zinc-blende MgSe (#216) | DFT-r2SCAN | orientationally averaged electronic relative permittivity εr,∞ 4.240 | polarization-averaged long-wavelength refractive index 2.059 | birefringence Δn (ne − no) 0.000; vs expt.: MgSe (rock salt, Fm-3m): electronic permittivity = 5.9, refractive index = 2.44 (at 589 nm)
Cs4AgI3 (Cmmm), at 2 GPa | DFT-PBEsol | orientationally averaged electronic relative permittivity εr,∞ 3.595 | polarization-averaged long-wavelength refractive index 1.896
Ba2CaZn3O3S3 (#146) | r2SCAN+D3(BJ) | orientationally averaged electronic relative permittivity εr,∞ 4.617 | polarization-averaged long-wavelength refractive index 2.149 | birefringence Δn (ne − no) -0.210
CaCdAl8O14 (#5), +1.5% uniaxial strain along [010] | r2SCAN+D3(BJ) | orientationally averaged electronic relative permittivity εr,∞ 2.779 | polarization-averaged long-wavelength refractive index 1.667
FrKBr2 (#166) | DFT-r2SCAN | orientationally averaged electronic relative permittivity εr,∞ 2.527 | polarization-averaged long-wavelength refractive index 1.590 | birefringence Δn (ne − no) 0.013
Pb3ZnSTe2Se (Pm), +2.4% uniaxial strain along [001], other dimensions held | DFT-PBEsol (remark: doubtful) | orientationally averaged electronic relative permittivity εr,∞ 15.61 | polarization-averaged long-wavelength refractive index 3.951
ordered Na2ZrSe1.5S1.5 (#8) | DFT-PBEsol (remark: doubtful) | orientationally averaged electronic relative permittivity εr,∞ 6.904 | polarization-averaged long-wavelength refractive index 2.628
Li3BaSr2P3 (R32) | DFT-r2SCAN | orientationally averaged electronic relative permittivity εr,∞ 7.350 | polarization-averaged long-wavelength refractive index 2.711
Sr4SbBiO (I4mm) | AM05 (remark: doubtful) | orientationally averaged electronic relative permittivity εr,∞ 10.13 | polarization-averaged long-wavelength refractive index 3.182
Au2ZnSiSe2S2 (#5), on the lattice of Ag2ZnSiSe2S2 | DFT-PBEsol (remark: doubtful) | orientationally averaged electronic relative permittivity εr,∞ 9.784 | polarization-averaged long-wavelength refractive index 3.128
SrNbNO2 (P4mm) | DFT (LDA) | orientationally averaged electronic relative permittivity εr,∞ 5.532 | polarization-averaged long-wavelength refractive index 2.352 | birefringence Δn (ne − no) 0.044
Ba2Y2AgAuSe2Te4 (Amm2) | DFT-r2SCAN | orientationally averaged electronic relative permittivity εr,∞ 7.884 | polarization-averaged long-wavelength refractive index 2.808
RbSnInBr6 (#149) | DFT-r2SCAN | orientationally averaged electronic relative permittivity εr,∞ 3.302 | polarization-averaged long-wavelength refractive index 1.817
Sr4Bi2O (#107) | DFT-PBEsol (remark: doubtful) | orientationally averaged electronic relative permittivity εr,∞ 10.01 | polarization-averaged long-wavelength refractive index 3.163
Bi2GeO5 (#36) | EV93 | orientationally averaged electronic relative permittivity εr,∞ 4.879 | polarization-averaged long-wavelength refractive index 2.209
In2GaAl2Sb5 (I-4m2) | r2SCAN+D3(BJ)-ATM (remark: doubtful) | orientationally averaged electronic relative permittivity εr,∞ 13.00 | polarization-averaged long-wavelength refractive index 3.605
KAsF6 (#148) | DFT-PBEsol | orientationally averaged electronic relative permittivity εr,∞ 1.994 | polarization-averaged long-wavelength refractive index 1.412 | birefringence Δn (ne − no) 0.015
NaAuC2 (P-6m2) | DFT-r2SCAN | orientationally averaged electronic relative permittivity εr,∞ 3.939 | polarization-averaged long-wavelength refractive index 1.985 | birefringence Δn (ne − no) 0.876
ordered PtSn0.75Si0.25S (#1) | DFT-PBEsol (remark: doubtful) | orientationally averaged electronic relative permittivity εr,∞ 18.51 | polarization-averaged long-wavelength refractive index 4.302
Ca3WO6 (#12), -1.5% uniaxial strain along [100] | AK13 | orientationally averaged electronic relative permittivity εr,∞ 3.824 | polarization-averaged long-wavelength refractive index 1.955
YGaAl3N5 (#44), +1.5% biaxial strain in the (100) plane | r2SCAN+D3(BJ) | orientationally averaged electronic relative permittivity εr,∞ 5.208 | polarization-averaged long-wavelength refractive index 2.282
ordered Cs1.5K0.5LiP (#6), +1.12% shear strain between [001] and [010] | DFT-PBEsol (remark: doubtful) | orientationally averaged electronic relative permittivity εr,∞ 6.476 | polarization-averaged long-wavelength refractive index 2.545
ordered Cs0.25K0.25Rb0.5LiTe (#107), +1.5% biaxial strain in the (001) plane | HLE16 | orientationally averaged electronic relative permittivity εr,∞ 3.532 | polarization-averaged long-wavelength refractive index 1.879 | birefringence Δn (ne − no) -0.077
MgGaAlS2Te2 (#1) | DFT-r2SCAN | orientationally averaged electronic relative permittivity εr,∞ 5.812 | polarization-averaged long-wavelength refractive index 2.411
La4Se3O4 (Amm2), -0.8% biaxial strain in the (010) plane | DFT-PBEsol (remark: doubtful: the k-mesh, or the interpolation on it, may be too coarse) | orientationally averaged electronic relative permittivity εr,∞ 10.98
CsGeTeS2 (#1), on the lattice of CsSnTeS2 | DFT-PBEsol (remark: doubtful) | orientationally averaged electronic relative permittivity εr,∞ 6.189 | polarization-averaged long-wavelength refractive index 2.488
AlGa2PO7 (#8) | r2SCAN+D3(BJ) | orientationally averaged electronic relative permittivity εr,∞ 3.056 | polarization-averaged long-wavelength refractive index 1.748
In2B3N5 (#119), at 2 GPa | r2SCAN+D3(BJ) (remark: doubtful) | orientationally averaged electronic relative permittivity εr,∞ 6.976 | polarization-averaged long-wavelength refractive index 2.641
ordered Cd0.125Zn0.875S0.625Se0.375 (#156) | DFT-PBEsol (remark: doubtful) | orientationally averaged electronic relative permittivity εr,∞ 6.704 | κl,avg (300 K) 6.703 W m⁻¹ K⁻¹ | phonon thermal conductivity perpendicular to the c-axis at 300 K 7.627 W m⁻¹ K⁻¹ | c-axis phonon thermal conductivity κph at T = 300 K 4.854 W m⁻¹ K⁻¹ | lattice thermal conductivity (κxx + κyy + κzz)/3 at 300 K with one isotope per element 6.957 W m⁻¹ K⁻¹ | polarization-averaged long-wavelength refractive index 2.589
Li2CdThTe4 (#10) | DFT-PBEsol (remark: doubtful) | orientationally averaged electronic relative permittivity εr,∞ 10.57 | polarization-averaged long-wavelength refractive index 3.251
Li3SbS4 (#215), +0.5% biaxial strain in the (001) plane | DFT-PBEsol (remark: doubtful) | orientationally averaged electronic relative permittivity εr,∞ 4.708 | polarization-averaged long-wavelength refractive index 2.170
ordered MgZn0.5Cd0.5PtO4 (#44), +0.5% uniaxial strain along [010] | DFT-PBEsol (remark: doubtful) | orientationally averaged electronic relative permittivity εr,∞ 5.392 | polarization-averaged long-wavelength refractive index 2.322